{"compound": "InGa₄Sb₅", "space_group": "#44", "method": "r2SCAN", "E_onset (α = 10 μm⁻¹) [eV]": 1.547, "reflectance at 589 nm [%]": 42.85, "real refractive index (193 nm)": 0.809, "k (193 nm)": 2.295}
{"compound": "Zr3Pd3GeSi2", "space_group": "Imm2", "method": "optPBE-vdW", "E_onset (α = 10 μm⁻¹) [eV]": 1.491, "reflectance at 589 nm [%]": 52.54, "real refractive index (589 nm)": 5.273, "k (589 nm)": 2.256, "real refractive index (193 nm)": 1.590, "k (193 nm)": 2.986}
{"compound": "In₂Ga₃BAs₆", "space_group": "#6", "method": "r2SCAN", "E_onset (α = 10 μm⁻¹) [eV]": 1.899, "reflectance at 589 nm [%]": 38.36, "real refractive index (589 nm)": 4.103, "k (589 nm)": 0.766, "real refractive index (193 nm)": 1.359, "k (193 nm)": 2.607}
{"compound": "KAlSe₂", "space_group": "#15", "method": "r2SCAN", "E_onset (α = 10 μm⁻¹) [eV]": 4.341, "reflectance at 589 nm [%]": 13.22, "real refractive index (589 nm)": 2.143, "k (589 nm)": 0.000, "real refractive index (193 nm)": 2.561, "k (193 nm)": 1.633}
{"compound": "Ga2SeSTe", "space_group": "Cc", "method": "MS-PBEl", "E_onset (α = 10 μm⁻¹) [eV]": 2.828, "reflectance at 589 nm [%]": 24.25, "real refractive index (589 nm)": 2.941, "k (589 nm)": 0.000, "real refractive index (193 nm)": 1.889, "k (193 nm)": 1.969}
{"compound": "Li₂AgVS₃Se", "space_group": "#8", "method": "HSE06", "E_onset (α = 10 μm⁻¹) [eV]": 2.795, "reflectance at 589 nm [%]": 16.22, "real refractive index (589 nm)": 2.349, "k (589 nm)": 0.000, "real refractive index (193 nm)": 1.466, "k (193 nm)": 1.148}
{"compound": "AuCuS4", "space_group": "P2/c", "method": "HSE06", "E_onset (α = 10 μm⁻¹) [eV]": 1.481, "reflectance at 589 nm [%]": 39.58, "real refractive index (589 nm)": 3.123, "k (589 nm)": 1.918, "real refractive index (193 nm)": 2.086, "k (193 nm)": 1.355}
{"compound": "Zn₄STeSe₂", "space_group": "#6", "method": "r2SCAN", "E_onset (α = 10 μm⁻¹) [eV]": 3.334, "reflectance at 589 nm [%]": 22.43, "real refractive index (589 nm)": 2.796, "k (589 nm)": 0.093, "real refractive index (193 nm)": 1.990, "k (193 nm)": 2.449}